Calculated properties

At the transition-state theory on ωB97M-V//r2SCAN+rVV10 level, TiBr4 adsorbed on methylated amorphous SiO2 (a model of SiOCH), with 2.8 Si-CH3 and 1.4 OH per nm² (1.45 nm² cell) (remark: not checked against measurements; one patch of a glass that a learned potential made; the slab may have a lower form) shows an Arrhenius E_des for intact molecular desorption at 250 °C of 0.52 eV, a log10 of the molecular desorption rate constant in s⁻¹ at 150 °C of 11.3 and a log10 of the molecular desorption rate constant in s⁻¹ at 250 °C of 12.5.
According to transition-state theory on ωB97M-V//r2SCAN+rVV10, (1,3-cyclohexadiene)(p-cymene)ruthenium adsorbed on non-crystalline Si₃N₄ with 4.3 surface NH₂ and 4.3 surface NH per square nanometer (in-plane cell area 1.16 nm²) (remark: not checked against measurements; one patch of a glass that a learned potential made; the slab has a lower form) has an Arrhenius E_des for intact molecular desorption at 250 °C of 1.06 eV, a log10 of the molecular desorption rate constant in s⁻¹ at 150 °C of 5.6, a log10 of the molecular desorption rate constant in s⁻¹ at 250 °C of 8.1, a log10 of the molecular desorption rate constant in s⁻¹ at 350 °C of 9.7 and a log10 of the molecular desorption rate constant in s⁻¹ at 450 °C of 10.9.